DFT (r2SCAN) predicts that Zn2Pb3STe4 in R3m has an energy of formation of -0.41 eV per atom.

hybrid DFT (HSE06) predicts that Pd2CuAuZn in Cmcm has a density of states within about 0.2 eV of the Fermi level of 0.231 states/eV per atom.

rigid-ion Morse (force field) gives BaSrTi2O6 (BST 50/50) in P4mm (remark: doubtful) a volume of 12.4 Å³ per atom.

HSE06+D3 gives OsHBr2Cl4 in C2/m (-2% biaxial strain in the (100) plane) a longest distance from Cl to its first shell of neighbours of 2.270 Å and a strain normal to the (100) plane of 0.935 %.

vdW-DF3-opt2 gives Sb4Te2S in R-3m a volume of 30.0 Å³ per atom.

DFT-PBEsol predicts that HfVPd10 in C2/m has a density of states within about 0.4 eV of the Fermi level of 0.831 states/eV per atom, a spin polarisation near the Fermi level of 17.30 % and a largest spin moment on one atom of 0.738 μB.

rVV10 predicts that PbHf5Se8 in C2/m has a volume of 24.1 Å³ per atom.

DFT (LDA) predicts that V2Ta2Si4As3P in I4mm has a density of states within about 0.4 eV of the Fermi level of 0.296 states/eV per atom.

DFT (r2SCAN) gives Ga2Al4FeSc2 in I4/mmm a volume of 17.2 Å³ per atom.

DFT (r2SCAN) predicts that Ni4W3NbGe4 in Pm (+0.75% equibiaxial strain in (001)) has a calculated band gap of 0.00 eV.

B1WC gives AsCl3 (butter of arsenic) in R-3 a calculated band gap of 5.09 eV.

DFT-PBEsol gives Ti2Ta in P6_3/mmc an energy of formation of 0.16 eV per atom.

DFT (LDA) predicts that Al5Ti4Cu in P4/mmm has a density of states within about 0.2 eV of the Fermi level of 0.754 states/eV per atom.

B1WC gives Cd2SeTe in R3m a calculated band gap of 1.03 eV.

SOGGA predicts that Zn8PbHgSe6Te4 in C2 has a volume of 26.2 Å³ per atom.

DFT (r2SCAN) gives LaLuO3 in Pnma (-3.6% biaxial strain in the (100) plane) a mean electron mass of 2.08 electron masses.